gas-phase dissociation CuCp(NCMe)⁻ (rearranged) → Cu(NCMe)⁻ (as loosely held pieces) + Cp, NCMe: acetonitrile
functional: ωB97M-V//ωB97X-D3(BJ)
remark: not checked against measurements
fragmentation energy at 0 K: 2.25 eV

O loss from TaO2Cl⁺ to give TaOCl⁺ in the gas phase
functional: ωB97M-V//ωB97X-D3(BJ)
remark: not checked against measurements
fragmentation energy at 0 K: 4.33 eV

gas-phase dissociation NiH(acac)⁺ → NiH + acac⁺ (rearranged), acac: acetylacetonato
functional: ωB97M-V//ωB97X-D3(BJ)
remark: not checked against measurements
fragmentation energy at 0 K: 3.36 eV

the gas-phase dissociation Si(OMe)3(OCH2CF3)⁺ → Si(OMe)3 + OCH2CF3⁺ (rearranged)
functional: ωB97M-V//ωB97X-D3(BJ)
remark: not checked against measurements
fragmentation energy at 0 K: 3.52 eV